Simulation summary

TASK on r²SCAN geometries predicts that GaN (P63mc) with Ti on 2.78% of the Ga sites (1.2×10²¹ cm⁻³) (periodic array of neutral dopants, at the undoped r2SCAN lattice, site symmetry m, no spin-orbit coupling) (remark: the same calculation in HSE06 missed its lab check; another form is close in energy, and other methods may prefer it; dopant states pin the Fermi level, so the carrier count is an estimate) has a calculated change in the gap between the host-like VBM and CBM on doping of 0.114 eV.
DFT-r2SCAN predicts that Te-doped GaSb (F-43m, 2.7×10²⁰ cm⁻³, 1.56% of Sb sites substituted) (periodically repeated neutral impurity, at the pure host's r2SCAN+rVV10 lattice constants, SOC not included) (remark: the same calculation in HSE06 missed its lab check) has a calculated change in the gap between the host-like VBM and CBM on doping of -0.027 eV.
DFT-r2SCAN predicts that O-doped AlP (F-43m, 7.6×10²⁰ cm⁻³, 3.12% of P sites substituted) (periodically repeated neutral impurity with 3m point symmetry, at the pure host's r2SCAN lattice constants, SOC not included) (remark: not checked against measurements; other states lie between the host-like edges) has a calculated change in the gap between the host-like VBM and CBM on doping of 0.053 eV.
HSE06 on r²SCAN geometries gives germanium-doped c-BN (F-43m) (Ge on 3.12% of B sites, 2.7×10²¹ Ge atoms per cm³) (periodically repeated neutral dopants, lattice constants fixed at the undoped r2SCAN values, no SOC) (remark: this method missed its lab check) a calculated change in the gap between the host-like VBM and CBM on doping of -0.251 eV.
DFT-r2SCAN gives Mo-doped MgZnO₂ (Pmc2₁), 6.25% Mo_Mg, 1.3×10²¹ cm⁻³ (ordered alloy, periodic array of neutral dopants, at the undoped r2SCAN lattice, site symmetry 1, no spin-orbit coupling) (remark: the same calculation in HSE06 missed its lab check; another form is close in energy, and other methods may prefer it) a calculated change in the gap between the host-like VBM and CBM on doping of -0.070 eV.
LAK on r²SCAN geometries predicts that Se-doped AlAs (F-43m, 6.25% of As sites substituted, 1.4×10²¹ cm⁻³) (periodically repeated neutral dopants, lattice constants fixed at the undoped r2SCAN values, no SOC) (remark: the same calculation in HSE06 missed its lab check) has a calculated change in the gap between the host-like VBM and CBM on doping of 0.054 eV.
TASK on r²SCAN geometries predicts that heavily yttrium-doped β-Ga₂O₃ (C2/m) with dopants occupying 8.33% of the gallium sites (3.2×10²¹ atoms/cm³) (periodically repeated neutral dopants, site with 6 O neighbors, r2SCAN lattice constants of the pristine host, no SOC) (remark: the same calculation in HSE06 missed its lab check) has a calculated change in the gap between the host-like VBM and CBM on doping of 0.320 eV.
TASK on r²SCAN geometries gives Ca-doped GaAs (F-43m, 6.9×10²⁰ cm⁻³, 3.12% of Ga sites substituted) (periodically repeated neutral dopants, lattice constants fixed at the undoped r2SCAN values, no SOC) (remark: the same calculation in HSE06 missed its lab check) a calculated change in the gap between the host-like VBM and CBM on doping of -0.033 eV.